DFT results

DFT-r2SCAN predicts that tetragonal Li<sub>4</sub>Au<sub>2</sub>InGe (P-4m2) has a net magnetization of 0.00 μB/atom.
HSE06+D3 predicts that monoclinic antimony trifluoride (SbF<sub>3</sub>) (C2) has a net magnetization of 0.00 μB/atom.
r²SCAN+U+rVV10 predicts that cubic Cs<sub>2</sub>HgMnCl<sub>6</sub> (Fm-3m) has a net magnetization of 0.00 μB/atom.
r²SCAN+rVV10 gives ZnHfN2 (P63mc) a net magnetization of 0.00 μB/atom.